Calculated properties

Calculations on the interface between MgPd and Si(001) with r²SCAN yield a specific interfacial energy of 0.39 J/m^2.
With r²SCAN, we obtain for the interface between Al and ZnSe(001) a specific interfacial energy of 0.45 J/m^2.
With r²SCAN, we obtain for VN on F-terminated diamond(111) a specific interfacial energy of -4.37 J/m^2.
Calculations on the interface between ZrSi2 and Si(110), with interfacial In with r²SCAN yield a specific interfacial energy of 1.31 J/m^2.
Calculations on Ti5Sn3 on Si(110) with r²SCAN yield a specific interfacial energy of -0.21 J/m^2.
Calculations on the interface between Bi and ZnS(110) with r²SCAN yield a specific interfacial energy of 0.86 J/m^2.
With r²SCAN, we obtain for the interface between VPd3 and AlN(10-10) a specific interfacial energy of 2.04 J/m^2.
With r²SCAN, we obtain for the interface between Ti and CdSe(0001) a specific interfacial energy of -0.97 J/m^2.
With r²SCAN, we obtain for the interface between TiPdGe and BP(110) a specific interfacial energy of 1.61 J/m^2.
With r²SCAN, we obtain for Rh2Ge on ZnO(000-1) a specific interfacial energy of 1.42 J/m^2.
With r²SCAN, we obtain for the interface between ZrCu5 and Ge(111) a specific interfacial energy of 0.27 J/m^2.
Calculations on the interface between CoSi and Si(111), with interfacial Te with r²SCAN yield a specific interfacial energy of 1.77 J/m^2.
Calculations on the interface between Ga and GaAs(001) with r²SCAN yield a specific interfacial energy of 0.79 J/m^2.
Calculations on the interface between AuCu and ZnO(10-10) with r²SCAN yield a specific interfacial energy of 1.17 J/m^2.
With r²SCAN, we obtain for Hf5Si3 on Si(110), with segregated Sr a specific interfacial energy of 0.97 J/m^2.
Calculations on the interface between ScB2 and ZnO(000-1) with r²SCAN yield a specific interfacial energy of -3.89 J/m^2.
Calculations on the interface between Sc3In and ZnO(0001) with r²SCAN yield a specific interfacial energy of -7.57 J/m^2.
With r²SCAN, we obtain for the interface between HfGe2 and 3C-SiC(001) a specific interfacial energy of 1.94 J/m^2.
With r²SCAN, we obtain for Er3Si5 on Si(110), with segregated Ge a specific interfacial energy of 0.54 J/m^2.
Calculations on TiNi on diamond(001) with r²SCAN yield a specific interfacial energy of 2.53 J/m^2.
With r²SCAN, we obtain for the interface between Zn and InAlAs2(110) a specific interfacial energy of 0.66 J/m^2.
With r²SCAN, we obtain for the interface between AuAl2 and ZnO(000-1) a specific interfacial energy of -1.69 J/m^2.
With r²SCAN, we obtain for the interface between Zr2Pd and diamond(110) a specific interfacial energy of 2.75 J/m^2.
With r²SCAN, we obtain for Sc2Pt on Ge(111) a specific interfacial energy of -0.33 J/m^2.